DFT results

- Ag2CdSiS4 (Pmn21), Ge substituting for Si, 1 in 4: HSE06 substitution energy 1.02 eV
- In₃AlP₃As (R3m, rhombohedral), germanium-on-arsenic substitution (next to 4 In), 1/6 substitution: HSE06 (remark: doubtful: it includes the strain energy of another functional's geometry) substitution energy 1.63 eV
- TaNb2Ge6 (C222), Hf substituting for Ta, 1 in 4: optPBE-vdW (remark: doubtful: it includes the strain energy of another functional's geometry) substitution energy -0.76 eV
- MoPt2-type WPt₂, lead-on-tungsten substitution, 1/9 substitution: N12 substitution energy 1.97 eV
- Ta₂RuCo₅ (Cmmm, orthorhombic), zirconium-on-tantalum substitution, 1/8 substitution: HSE06 substitution energy 0.38 eV
- La₄Ge₂As (I4̄2d, tetragonal), gallium-on-germanium substitution, 1/8 substitution: LDA (remark: doubtful: it includes the strain energy of another functional's geometry) substitution energy 0.84 eV
- InGaS₃ (P6₁, hexagonal), phosphorus-on-sulfur substitution (site 2 of 3), 1/18 substitution: HSE06 substitution energy 2.19 eV
- CaAs2 (Pnma), Ge substituting for As (7-fold site), 1 in 16: GGA-PBEsol substitution energy 0.54 eV
- GaAl2P2Sb (Imm2), Bi substituting for Sb, 1 in 5: r²SCAN substitution energy 0.70 eV
- Si8C7Ge (Pmm2), B substituting for C (site 2 of 5), 1 in 14: r2SCAN-L (remark: doubtful: it includes the strain energy of another functional's geometry) substitution energy 0.14 eV
- MgLa₂Ir₄Si₃ (C222, orthorhombic), nickel-on-iridium substitution (site 2 of 3), 1/12 substitution: r²SCAN substitution energy 1.22 eV
- CsLiHgTe₂ (I4̄m2, tetragonal), gold-on-mercury substitution, 1/5 substitution: LDA (remark: doubtful: it includes the strain energy of another functional's geometry) substitution energy 0.81 eV
- NaBiHf2O6 (R3), N substituting for O (2-fold site), 1 in 18: r2SCAN+rVV10 (remark: doubtful: it includes the strain energy of another functional's geometry) substitution energy 5.24 eV
- delta-Pd₂Al₃, tin-on-palladium substitution, 1/18 substitution: GGA-PBEsol substitution energy 2.91 eV
- Cd5Hg3S4Se4 (R3m), As substituting for Se (site 2 of 4), 1 in 12: HSE06 substitution energy 1.68 eV
- Y₄GeBiSe₂ (P2/m, monoclinic), phosphorus-on-bismuth substitution, 1/4 substitution: GGA-PBEsol substitution energy -1.88 eV
- Ni₃In₇ (Im3̄m, cubic), lead-on-indium substitution (4-fold site), 1/28 substitution: GGA-PBEsol substitution energy 0.37 eV
- M'-type yttrium orthotantalate, iridium-on-yttrium substitution, 1/4 substitution: PET-MAD-S 1.6 (machine-learned potential) substitution energy 10.16 eV
- InAl₅As₅Sb (Pm, monoclinic), silicon-on-arsenic substitution (site 2 of 5), 1/20 substitution: MACE-MPA-0 (machine-learned potential) substitution energy 1.38 eV
- TaMn₅Al₄ (P4/mmm, tetragonal), rhenium-on-manganese substitution (site 2 of 3), 1/20 substitution: r²SCAN (remark: doubtful: the cells may be in different spin or electronic states, so their differences needn't come from the stated change) substitution energy -0.53 eV
- DyCu₂In (Fm3̄m, cubic), hafnium-on-dysprosium substitution, 1/8 substitution: MACE-MPA-0 (machine-learned potential) substitution energy 0.56 eV
- stannite-type Cu₂CdGeTe₄, magnesium-on-copper substitution, 1/8 substitution: MACE-MPA-0 (machine-learned potential) substitution energy -1.18 eV
- Ti₄Co₇Ge₆ (Im3̄m, cubic), aluminum-on-cobalt substitution (6-fold site), 1/14 substitution: LDA (remark: doubtful: it includes the strain energy of another functional's geometry) substitution energy 2.73 eV
- Nb₃S₄ (P6₃/m, hexagonal), nitrogen-on-sulfur substitution (6-fold site), 1/16 substitution: GGA-PBEsol substitution energy 1.08 eV
- Ge₃Bi₂S₆ (Cm, monoclinic), chlorine-on-sulfur substitution (site 3 of 6), 1/18 substitution: r2SCAN+rVV10 substitution energy -0.22 eV
- Ba3Ge2Si2 (Immm), As substituting for Si, 1 in 10: PET-OMAD-S (machine-learned potential) substitution energy -0.52 eV
- KAs₂ (C2/m, monoclinic), strontium-on-potassium substitution, 1/12 substitution: GGA-PBEsol substitution energy -0.19 eV
- NbCoCuIn (F4̄3m, cubic), ruthenium-on-cobalt substitution, 1/8 substitution: rVV10 (remark: doubtful: it includes the strain energy of another functional's geometry) substitution energy 0.12 eV
- Hg2Ge2P3As (C2), N substituting for P (site 2 of 2), 1 in 12: HSE06 (remark: doubtful: it includes the strain energy of another functional's geometry) substitution energy 1.56 eV
- Cd₇Se₅Te₂ (R3m, rhombohedral), mercury-on-cadmium substitution (site 7 of 7), 1/21 substitution: HSE06 (remark: doubtful: it includes the strain energy of another functional's geometry) substitution energy 0.85 eV
- nickel trialuminide (NiAl₃) (Pmmm, orthorhombic), germanium-on-aluminum substitution (next to 10 Al and 2 Ni), 1/24 substitution: PET-OMAD-S (machine-learned potential) substitution energy 0.33 eV
- BaAg2Zn2 (I4/mmm), Ga substituting for Zn, 1 in 10: r2SCAN+D3(BJ) substitution energy -0.30 eV